Computed values

crystal; symmetry; system; functional; remark; result
Heusler TiCo2Al; Fm-3m, no. 225; substitutional Pb impurity at the Al site (Pb_Al), 1-in-8 replacement; DFT (r2SCAN); -; "lattice constant a 5.848 Å; mean distance from the doped site to its 8 nearest neighbours 2.625 Å; change in volume per atom 2.534 %"
K2SrNiN6O12; Fm-3, no. 202; neutral N vacancy defect (v_N), 44-atom supercell; PBEsol+DMFT; -; "largest lasting moment of a d shell in the paramagnet 1.640 μB; largest instantaneous moment of a d shell 1.763 μB"
PbSnSe2 (lead tin selenide); Cmmm, no. 65; (001) surface, 15.1-Å-thick slab; r²SCAN+rVV10; -; surface energy 0.3 J/m2
V-Pd-Au compound VPd2Au2; I4/mmm, no. 139; -; DFT (r2SCAN); -; formation energy -0.2 eV/atom
NbRhSi; Pnma; Au substituting for Rh, 1 in 8; GAM; -; density of states within about 0.4 eV of the Fermi level 0.461 states/eV per atom
RuRhCr2P4; Pm; -; DFT-PBEsol; not the ground state; "density of states within about 0.4 eV of the Fermi level 0.688 states/eV per atom; spin polarisation near the Fermi level -3.68 %; shear modulus (Hill average) 106.2 GPa; Young's modulus (Hill average) 268.7 GPa; highest zone-centre vibration of the computed cell 440.6 cm⁻¹; largest spin moment on one atom 0.812 μB"
CaSnN2 (calcium tin nitride); R-3m, no. 166; -; PET-OMAD-S (machine-learned potential); -; "shear modulus (Hill average) 93.29 GPa; Young's modulus (Hill average) 231.5 GPa; elastic constant C11 293.8 GPa; elastic constant C12 97.89 GPa; elastic constant C13 70.53 GPa; elastic constant C33 276.5 GPa"
Y10Ga3As3; P-62m; neutral As vacancy, 32-atom cell; hybrid DFT (HSE06); -; density of states within about 0.4 eV of the Fermi level 0.515 states/eV per atom
Pt-Au compound PtAu; P4/nmm, no. 129; (110) surface, 7.9-Å-thick slab; hybrid DFT (HSE06); -; density of states within about 0.2 eV of the Fermi level 0.484 states/eV per atom
galena (lead(II) sulfide); Fm-3m, no. 225; substitutional Rh impurity at the Pb site (Rh_Pb), 1-in-16 replacement; WC; doubtful; "net spin moment of the cell 0.997 μB; largest spin moment on one atom 0.359 μB"
tin(II) monofluorophosphate; P21/c, no. 14; two-dimensional (2D) nanosheet, 2 monolayers; r²SCAN+rVV10; -; cleavage energy 0.4 J/m2
Ti3Sn; Cmcm; -; MACE-MPA-0 (machine-learned potential); -; volume 18 Å³/atom
BaReF6 (barium rhenium fluoride); R-3m, no. 166; (11-20) surface, 11.2-Å-thick slab; DFT (r2SCAN); -; surface energy 0.3 J/m2
Ti2NiZn5; I4/mmm; -; DFT (r2SCAN); -; density of states within about 0.4 eV of the Fermi level 0.627 states/eV per atom
Ni2In3; P-3m1; (11-20) surface, 6.5 Å film; hybrid DFT (HSE06); -; work function 4.4 eV
SrRuZnP (strontium ruthenium zinc phosphide); P4/nmm, no. 129; (100) surface, 11.8-Å-thick slab; hybrid DFT (HSE06); -; computed band gap 0.0 eV
Ta2NbSi3C6; P3m1; -; DFT (r2SCAN); -; density of states within about 0.4 eV of the Fermi level 0.201 states/eV per atom
SnGeHf2Br12; C2/m, no. 12; -; r²SCAN+rVV10; doubtful; hole mass (harmonic mean over directions) 0.480 m_e
Zr2TaSe6 (zirconium tantalum selenide); R-3, no. 148; -; rev-vdW-DF2; -; formation energy -1.2 eV/atom
CsCu3O2 (cesium copper oxide); P-3m1, no. 164; substitutional Pt impurity at the Cu site (Pt_Cu), doped with 11.1% platinum; SCAN+rVV10; -; "net spin moment of the cell 0.986 μB; largest spin moment on one atom 0.294 μB"
Ca4GeTe3S2; P1, no. 1; -; TASK; doubtful; mean electron effective mass 0.51 m_e
Cd2SeTe; Cm; (010) surface, 6.7 Å film; DFT (r2SCAN); -; ionization energy 5.8 eV
Ba2SbSnP; P21/m; (100) surface, 22.1 Å film; DFT (LDA); -; electron affinity 2.7 eV
Zn2Si33C35; R3, no. 146; distant pair; r²SCAN+rVV10; doubtful: the moment doesn't fit the electron count, so bands are partly filled on this k-mesh; "net spin moment of the cell 3.851 μB; largest spin moment on one atom 0.234 μB"